According to PBEsol, the (11-20) surface of yttrium hafnium phosphide (YHfP2) (R-3m) (d_slab = 5.7 Å) has a calculated energy gap of 0.00 eV.
According to LDA, the (010) surface of MnSnSb2O8 (Cmmm) (d_slab = 3.4 Å) (remark: not the ground state) has a calculated energy gap of 0.00 eV.
According to HSEsol, the (11-20) surface of Co-Au-Sn compound CoAuSn4 (R-3m) (d_slab = 13.4 Å) has a calculated energy gap of 0.00 eV.
According to HSE06, the (11-20) surface of Y2CS (P63/mmc) (d_slab = 7.3 Å) has a calculated energy gap of 1.60 eV.
In the lab, bulk LaAg (Pm-3m) shows a band gap of 0 eV (a metal, no gap). At the HSE06 level, the (110) surface of B2 LaAg (d_slab = 8.0 Å) shows a calculated energy gap of 0.00 eV.
At the PBEsol level, yttrium scandium gallium oxide (Y2ScGa3O9) (P63) shows a calculated energy gap of 2.98 eV.
At the HSE06 level, Mg4ZnSTeSe3 (P1) shows a calculated energy gap of 3.25 eV.
According to HSE06, titanium cobalt silicide (Ti2Co3Si) (P63/mmc) has a calculated energy gap of 0.00 eV.